DFT results

Within r2SCAN+SOC, Li7Sn2 (Cmmm) is found to have a N(E) within ~0.4 eV of E_F of 0.141 states/eV per atom, a modulus of rigidity (Hill average) of 25.96 GPa, a VRH Young's modulus of 59.86 GPa, a Poisson's ratio from the Hill-averaged bulk and shear moduli of 0.153, an aggregate compressional wave velocity V_P of 4.610 km/s and a polycrystalline transverse sound velocity of 2.951 km/s.
Within PBE, La2Ru3Fe3Si4 (P2/m) (-1.5% uniaxial strain along [010], other dimensions held) is found to have a N(E) within ~0.4 eV of E_F of 0.830 states/eV per atom, a spin polarisation near the Fermi level of -43.63 %, a max. atomic spin moment m_s of 1.503 μB and a tension-positive uniaxial stress of -3.667 GPa.
Within LAK, NbWAl10 (P312, trigonal) (+2% (0001) biaxial strain) (remark: doubtful) is found to have a N(E) within ~0.4 eV of E_F of 0.268 states/eV per atom.
ScB5N6 (P-6m2, hexagonal) (constrained to the AlB5N6 lattice) was studied in LAK (remark: doubtful), where its N(E) within ~0.4 eV of E_F equals 0.080 states/eV per atom.
Within WC, InNaO (P4/mmm, tetragonal) is found to have a N(E) within ~0.4 eV of E_F of 0.226 states/eV per atom.
Within LDA, VB2 (P63/mmc) is found to have a N(E) within ~0.4 eV of E_F of 0.236 states/eV per atom.
Within LDA, cementite (iron carbide) (Pnma, orthorhombic) (+2% uniaxial strain parallel to [001]) is found to have a N(E) within ~0.4 eV of E_F of 0.811 states/eV per atom, a spin polarisation near the Fermi level of -31.17 % and a max. atomic spin moment m_s of 2.089 μB.
Within SCAN, ZrCo6Ge6 (P6/mmm, hexagonal) is found to have a N(E) within ~0.4 eV of E_F of 0.543 states/eV per atom.
Hf3NbO8 (Pmm2, orthorhombic) (-1.5% uniaxial strain parallel to [001]) was studied in optB88-vdW (remark: doubtful), where its N(E) within ~0.4 eV of E_F equals 0.305 states/eV per atom.
Within r²SCAN, orthorhombic TiNiSi (-2% (001) biaxial strain) is found to have a N(E) within ~0.4 eV of E_F of 0.460 states/eV per atom.
Within PBEsol, Mo3O (P-31c, trigonal) is found to have a N(E) within ~0.4 eV of E_F of 0.796 states/eV per atom.
SRO (C2/m, monoclinic) (-1% (100) biaxial strain) was studied in PBE, where its N(E) within ~0.4 eV of E_F equals 0.614 states/eV per atom, its strain energy equals 0.358 meV per atom and its mean biaxial stress (tension positive) equals -0.516 GPa.
Within PBEsol, Zr3Mn8Si (P3m1) (no spin) is found to have a N(E) within ~0.4 eV of E_F of 1.224 states/eV per atom and an energy relative to the FM-initialized state of 0.39 meV per Mn atom.
Within PBEsol, Ni2PAs (Amm2) (+3% uniaxial strain along [010]) is found to have a N(E) within ~0.4 eV of E_F of 0.552 states/eV per atom, a strain energy of 5.354 meV per atom and a tension-positive uniaxial stress of 4.496 GPa.
Within LDA, HfRu2IrO8 (C2/m) (+2.4% uniaxial strain along [100], other dimensions held) is found to have a N(E) within ~0.4 eV of E_F of 0.676 states/eV per atom.
Within PBE, Ag2Au7Sn2Bi (P3m1, trigonal) (constrained to the Ag2Cu7Sn2Bi lattice) is found to have a N(E) within ~0.4 eV of E_F of 0.193 states/eV per atom.
TiMo2ReSe8 (P-6m2, hexagonal) was studied in LDA (remark: doubtful), where its N(E) within ~0.4 eV of E_F equals 0.356 states/eV per atom.
Ta3Ti2WN6 (P3) was studied in PBE, where its N(E) within ~0.4 eV of E_F equals 0.142 states/eV per atom.
Within PBEsol, Ti3O (P312, trigonal) is found to have a N(E) within ~0.4 eV of E_F of 0.631 states/eV per atom.
WTi3S3Se5 (Pm, monoclinic) was studied in r2SCAN+rVV10, where its N(E) within ~0.4 eV of E_F equals 0.433 states/eV per atom.
Within LDA, IrCo2Cu2Al10 (P4mm, tetragonal) is found to have a N(E) within ~0.4 eV of E_F of 0.447 states/eV per atom.
Within PW91, Ti2Al3C4 (P63/mmc, hexagonal) is found to have a N(E) within ~0.4 eV of E_F of 0.164 states/eV per atom.
Within PBEsol, Mg6CoNi2 (P2, monoclinic) ((001) in-plane biaxial strain of +2%, no out-of-plane cell relaxation) is found to have a N(E) within ~0.4 eV of E_F of 0.674 states/eV per atom, a spin polarisation near the Fermi level of -26.43 %, a max. atomic spin moment m_s of 0.928 μB, a strain energy of 6.387 meV per atom and a mean biaxial stress (tension positive) of 2.894 GPa.
Within PBEsol, Ni8Ge3Si (Pmm2) (-1.5% uniaxial strain along [010]) is found to have a N(E) within ~0.4 eV of E_F of 0.549 states/eV per atom, a strain energy of 2.349 meV per atom and a tension-positive uniaxial stress of -4.580 GPa.